DFT results

formula	functional	result
In0.5Al0.3125Ga0.1875As–Al0.0625Ga0.9375As0.875Sb0.125 heterointerface grown on InP(001)	HSE06 + spin-orbit coupling	conduction band offset E_c(Al0.0625Ga0.9375As0.875Sb0.125) − E_c(In0.5Al0.3125Ga0.1875As) -0.0293 eV; valence band offset E_v(In0.5Al0.3125Ga0.1875As) − E_v(Al0.0625Ga0.9375As0.875Sb0.125) -0.419 eV; computed band gap of In0.5Al0.3125Ga0.1875As 1.11 eV; computed band gap of Al0.0625Ga0.9375As0.875Sb0.125 0.666 eV
In0.375Ga0.625As0.8125Sb0.1875–Al0.75Ga0.25As0.25Sb0.75 heterointerface grown on InP(001)	HSE06 + spin-orbit coupling	conduction band offset E_c(Al0.75Ga0.25As0.25Sb0.75) − E_c(In0.375Ga0.625As0.8125Sb0.1875) 0.840 eV; valence band offset E_v(In0.375Ga0.625As0.8125Sb0.1875) − E_v(Al0.75Ga0.25As0.25Sb0.75) -0.108 eV; computed band gap of In0.375Ga0.625As0.8125Sb0.1875 0.505 eV; computed band gap of Al0.75Ga0.25As0.25Sb0.75 1.24 eV
ZnS0.375Te0.625–Zn0.9375Mg0.0625Se heterointerface grown on GaAs(001)	HSE06 + spin-orbit coupling	conduction band offset E_c(Zn0.9375Mg0.0625Se) − E_c(ZnS0.375Te0.625) -0.308 eV; valence band offset E_v(ZnS0.375Te0.625) − E_v(Zn0.9375Mg0.0625Se) 0.875 eV; computed band gap of ZnS0.375Te0.625 1.80 eV; computed band gap of Zn0.9375Mg0.0625Se 2.37 eV
In0.5Ga0.5As–aluminum arsenide heterointerface grown on AlAs(110)	HSE06 + spin-orbit coupling	conduction band offset E_c(AlAs) − E_c(In0.5Ga0.5As) 0.415 eV; valence band offset E_v(In0.5Ga0.5As) − E_v(AlAs) 0.798 eV; computed band gap of In0.5Ga0.5As 0.779 eV; computed band gap of AlAs 1.99 eV